Simulation summary

crystal  symmetry  system  theory  remark  site energy (1.1 Å from the fault's middle towards the cation face, in hexagonal stacking) [eV]  site energy (1.7 Å from the fault's middle towards the anion face, in cubic stacking) [eV]  site energy (4.5 Å from the fault's middle towards the anion face, in cubic stacking) [eV]
boron arsenide  F-43m  N substituting for As at the (111) coherent twin boundary, a rotation twin, charge 0, relative to its site in the bulk  PBEsol on rescaled r2SCAN geometries (VASP)  not checked against measurements  0.085  0.007  0.003